amorphous HfO2 with 6.7 OH per nm², O atom (bonded to H and Si, and to Hf of the surface; donating an H bond to O) of intact adsorbed SiMe3(OH), coverage 0.84 per nm² by HSE06 ΔSCF on r²SCAN+rVV10 geometries (remark: its lab check passed, but had no case like this; one small patch, and a learned potential made the glass) => EB(O 1s) (adsorbate-free surface E_vac = 0, calibrated to one experimental line) 536.87 eV, ΔEB(O 1s) relative to the substrate line 2.52 eV